- NbTi2W3N6 [P3m1]: SCAN cell volume per atom 10.0 Å³/atom
- Ga2SbCl [P-6m2, #187]: PET-MAD-S 1.6 (machine-learned potential) (remark: doubtful: it includes the strain energy of another functional's geometry) E_f -0.22 eV/atom
- paraelectric lithium niobate, biaxial ε∥ = +3%, (0001) plane: LDA computed band-gap energy 2.49 eV [experiment: unstrained LiNbO3 (R3c): band gap 4.0 eV (approximate value)]
- CoNi2Fe [I-4m2]: PBEsol computed band-gap energy 0.00 eV